rutile hafnia(001), 4.8 Å film by PBEsol → IP 4.7 eV